First-principles data

- Mg5 O6 Zn1 in Amm2, #38, neutral Mg vacancy (site 2 of 5), pure-element reservoirs, 48-atom supercell: revPBE+D3(BJ) (remark: doubtful: it includes the strain energy of another functional's geometry) E$_{f}$ 8.79 eV
- Ag2 Y3(100) surface in P4/mbm, #127, thickness t = 12.5 Å: RPBE (remark: doubtful: it includes the strain energy of another functional's geometry) surface energy σ 0.84 J/m²
- Fe2P-type Pt$_{2}$Ge(10-10) surface, thickness t = 11.9 Å: PBE electronic DOS in a window of about ±0.2 eV centered on the Fermi energy 0.320 states/eV per atom
- chromium monosilicide(001) surface in P2$_{1}$3, #198, thickness t = 4.5 Å: r2SCAN (remark: doubtful) surface energy σ 1.89 J/m²